Computed values

MnTe₂ (P-3m1, No. 164) was studied in rVV10, where its density of states within about 0.4 eV of the Fermi level equals 0.649 states/eV per atom, its spin polarisation near the Fermi level equals 0.00 % and its largest spin moment on one atom equals 3.319 μB. Experiment gives MnTe2 (pyrite, Pa-3) an ordered moment of 5 μB (for Mn). Zn substituting for Au in ScCo4Au (F-43m) (1 in 4) was studied in r2SCAN, where its density of states within about 0.4 eV of the Fermi level equals 0.886 states/eV per atom, its spin polarisation near the Fermi level equals -59.94 %, its net spin moment of the cell equals 24.42 μB and its largest spin moment on one atom equals 1.760 μB. Within HISS, a neutral Ti vacancy in TiRh₂Pd (P4/mmm, No. 123) (supercell of 32 atoms) is found to have a density of states within about 0.4 eV of the Fermi level of 0.597 states/eV per atom. Within r2SCAN, a Cd dopant on an In site (site 3 of 5) in In₅AlN₅As (P1, No. 1) (1 of 10 replaced) is found to have a density of states within about 0.4 eV of the Fermi level of 0.058 states/eV per atom. Within HSE12, gamma-Ti₃O₅ (C2/c, No. 15) (remark: doubtful: the average over energy may be far from the value at the Fermi level itself, and can even change the other way) is found to have a density of states within about 0.4 eV of the Fermi level of 0.183 states/eV per atom. Within rev-vdW-DF2, Ta₂WV₃C₆ (C2/m, No. 12) is found to have a density of states within about 0.4 eV of the Fermi level of 0.489 states/eV per atom. Within PBEsol, a neutral W vacancy (site 3 of 3) in Ta₂NbW₃C₆ (Cm, No. 8) (supercell of 24 atoms) is found to have a density of states within about 0.4 eV of the Fermi level of 0.475 states/eV per atom. Neutral Al on the Hf site in HfAlC₂ (P4/mmm, No. 123) (supercell of 32 atoms) was studied in HISS, where its density of states within about 0.4 eV of the Fermi level equals 0.423 states/eV per atom. Within AM05, a Zn dopant on a Pd site (site 4 of 4) in Pd₉GaSn₂ (P4/mmm, No. 123) (x_Zn = 11.1%) is found to have a density of states within about 0.4 eV of the Fermi level of 0.285 states/eV per atom. An As dopant on a Cu site in LaCuO₃ (R-3c, No. 167) (1 of 8 replaced) was studied in r²SCAN+SOC, where its density of states within about 0.4 eV of the Fermi level equals 0.261 states/eV per atom. Ir₇Co (Fm-3m, No. 225) was studied in HSE06, where its density of states within about 0.4 eV of the Fermi level equals 0.556 states/eV per atom, its spin polarisation near the Fermi level equals -8.02 % and its largest spin moment on one atom equals 2.442 μB. A Cu dopant on a Pd site in MnP-type PdSi (1 of 16 replaced) was studied in SOGGA, where its density of states within about 0.4 eV of the Fermi level equals 0.293 states/eV per atom.